r2SCAN+rVV10//rev-vdW-DF2 predicts that CH3OH adsorbed on η2-CuAl(001) terminated by Al and Cu (axes b < c < a) (remark: the same calculation in rev-vdW-DF2 missed its lab check) has an adsorption energy (negative values indicate binding) of -1.09 eV and a reaction energy to form it from the gases CH4, H2O and H2 of 0.18 eV.
r2SCAN+rVV10 gives GaMe3 adsorbed on Si(111), with one F on each top Si atom (molecular adsorption, coverage 0.87 nm⁻²) (remark: not checked against measurements; an idealized termination) an E_ads (negative for stable adsorption) of -0.34 eV.
r2SCAN+rVV10//rev-vdW-DF2 gives Ti(CH3)Cl3 adsorbed on Al-terminated Al3Ti(110) precovered with 17.1 H per nm² (1.4 nm² cell) (remark: the same calculation in rev-vdW-DF2 missed its lab check on clean surfaces; the search may have missed a lower arrangement of the layer) an adsorption energy (negative values indicate binding) of -1.09 eV.
RPBE//rev-vdW-DF2 predicts that CH3CH(CH3)OH adsorbed on the Mo(110) surface precovered with 5.3 × 10^14 Br atoms/cm² (1.12 nm² of surface per periodic cell) (remark: the same calculation in rev-vdW-DF2 missed its lab check on clean surfaces; the layer rearranges into a higher form than its reference, and a lower one may exist) has an adsorption energy (negative values indicate binding) of 0.28 eV and a shift in adsorption energy vs. the clean surface (positive if weaker) of 0.42 eV.